Simulation summary

a Σ5(210) grain boundary in Cu with O in hole 1 and O for its roomy atom and its tight atom taken out
functional: PET-MAD (a learned potential)
segregation energy per defect: -1.14 eV
boundary energy: -1.54 J/m²
excess volume: 1.56 Å

Ga hop at the Si(110)-SiO$_2$ interface (model A, entry 61, path Si1+ → Si1+ → O, Si-Si = 2.31 Å, Si-O-Si = 150 deg)
functional: PET-MAD (a learned potential)
formation energy relative to the atom in crystalline Si: 2.09 eV
migration barrier: 1.12 eV

arsenic diffusion via Si⁰–Si²⁺–O at the -1.2% strained Si(001)/SiO$_2$ interface (model A, entry 32, d(Si–Si) = 2.36 Å, ∠Si–O–Si = 142°)
functional: PET-MAD (a learned potential)
formation energy relative to the atom in crystalline Si: 3.30 eV
energy change in the hop: 0.113 eV

GeH(OH) insertion into H$_3$Si-NH$_2$
functional: CCSD(T) at the basis limit
binding energy of the complex: 52.13 kJ/mol
insertion barrier: 49.42 kJ/mol
reaction energy: -68.15 kJ/mol

As for Si in plane 4 (site 1, with 4 Si as neighbours) at a contact of amorphous Ti0.50Si0.50 on Si, sample 3
functional: r²SCAN (VASP, relaxed)
segregation energy from the bulk: -0.0304 eV
shift of the electron barrier: -0.303 eV
volume added by the dopant: 5.42 Å³

oxygen on a monolayer of Mo on Pt on Re(0001) at -2% strain
functional: r²SCAN (our DFT code)
remark: may be unconverged
change in work function at 1/4 ML: 0.05 eV

Al_Ge on the film side of the a-Ti$_{0.33}$(Si,Ge)0.67/Si$_{0.5}$Ge$_{0.5}$ contact (sample 3, site 6, neighbors: 3 Ti + 1 Ge + 2 Si)
functional: a tunnelling model on r²SCAN (VASP, relaxed)
log10 of the contact resistivity in Ω cm²: -8.96

oxygen on a monolayer of Ir on Au(111)
functional: PET-MAD (a learned potential)
O adsorption energy at 1/4 ML: -4.39 eV
O adsorption energy from 1/4 to 1/2 ML: -3.12 eV
O adsorption energy from 1/2 to 1 ML: -2.31 eV
upright O vibration at 1/4 ML: 341 cm⁻¹

amorphous Ti$_{0.50}$Si$_{0.50}$ contact on Si (sample 10) with Sb at void site 2 of the film, next to 2 Ti and 7 Si atoms
functional: r²SCAN (VASP, relaxed, spin orbit: False)
segregation energy from the bulk: -0.289 eV
shift of the electron barrier: -0.0498 eV
volume added by the dopant: 17.7 Å³

Cs hopping along O-Al(for Si⁴⁺)-O in amorphous SiO2, model A (around 79: Si-O-Si 137° and 138°)
functional: HSE
formation energy relative to the atom in crystalline Si: -12.0 eV
energy change in the hop: 0.221 eV

elementary silicon diffusion step at -0.1% strain across the O–Sn–O unit, with Si(IV) replaced by Sn, at the SiO$_2$-on-Si(110) boundary (structural model A, around site 8, 129° and 153° Si–O–Si bridges)
functional: PET-MAD (a learned potential)
formation energy relative to the atom in crystalline Si: 1.77 eV
energy change in the hop: 1.05 eV

second structural variant of the Σ3(111) GB in Cu
functional: PET-MAD (a learned potential)
boundary energy: 0.0978 J/m²
excess volume: 0.0115 Å